Calculated properties

## BaMgNi (P2₁/m)
r2SCAN+rVV10 results
formation energy: -0.04 eV atom⁻¹

## ZrMoN2 (P-6m2)
DFT (r2SCAN) results
formation energy: -1.04 eV atom⁻¹

## InI (Cmcm)
r2SCAN+rVV10 results
formation energy: -0.52 eV atom⁻¹
lab value: formation enthalpy -116.3 kJ/mol (298 K)

## Sr₂CuZn₂ (Cmcm)
r2SCAN+rVV10 results
formation energy: -0.15 eV atom⁻¹

## MnAl3 (I4/mmm), no spin
DFT (r2SCAN) results
formation energy: -0.01 eV atom⁻¹
lab value: MnAl3 (phase not stated): formation enthalpy -15.3 kcal/mol (298 K)

## HfPd4In3 (I4/mmm)
DFT (r2SCAN) results
formation energy: -0.66 eV atom⁻¹

## marcasite FeTe₂ (Pnnm)
r2SCAN+rVV10 results
formation energy: -0.10 eV atom⁻¹
lab value: formation enthalpy -17.3 kcal/mol, or -0.25 eV/atom (ε, 298 K)

## ZrRuP (Pnma)
r2SCAN+rVV10 results
formation energy: -1.24 eV atom⁻¹

## Bi₂MgO₅ (Pbca)
r2SCAN+rVV10 results
formation energy: -1.59 eV atom⁻¹

## fcc Nd
DFT (r2SCAN) results
formation energy: 0.01 eV atom⁻¹

## ZrTi₂Ga₄ (I4/mmm)
DFT (r2SCAN) results
formation energy: -0.58 eV atom⁻¹

## Al₄C₂SeS (I4̄)
DFT (r2SCAN) results
formation energy: -0.64 eV atom⁻¹